First-principles data

HSE06 hybrid DFT run on C1 Mo6 N7 Nb2 (No. 156), P_N defect (site 6 of 7), 3.57% P doping (remark: doubtful: the cells may differ in a second way, such as a distortion that only some of them made, so their differences needn't come from the stated change) finished: density of states N(E) averaged over approximately E_F ± 0.4 eV = 0.238 states/eV per atom
r2SCAN meta-GGA run on La1 Rh1 Sn5 (No. 123), V_Sn⁰ defect (12-fold site), 28-site supercell finished: density of states N(E) averaged over approximately E_F ± 0.4 eV = 0.448 states/eV per atom
r2SCAN meta-GGA run on C1 O1 Zr4 (No. 10) finished: density of states N(E) averaged over approximately E_F ± 0.4 eV = 0.721 states/eV per atom, Voigt–Reuss–Hill shear modulus = 54.42 GPa, Young's modulus (Voigt–Reuss–Hill average) = 145.2 GPa, ν_VRH = 0.334, longitudinal wave speed c_L in a polycrystal = 5.791 km s⁻¹, isotropic aggregate V_S = 2.889 km s⁻¹
HISS run on Al3 Ba3 Ga2 (No. 194), Li_Ga defect, sublattice concentration 1/8 finished: density of states N(E) averaged over approximately E_F ± 0.4 eV = 0.347 states/eV per atom